DFT results

| Compound | Case | Theory | Remark | (+2/+1) charge transition level above the VBM of 4H-SiC [eV] | (+1/0) charge transition level above the VBM of 4H-SiC [eV] |
|---|---|---|---|---|---|
| O-on-C substitutional center near the interface of SiO₂ with the polar basal planes of 4H-SiC | 0.1 Å inside the a-SiO₂ layer, measured from interface 2 with the C-face (0001̄) of 4H-SiC, site bonded to 4 Si atoms | HISS | one site in one model; the same calculation in HSE06 missed its lab check | 1.97 | 2.14 |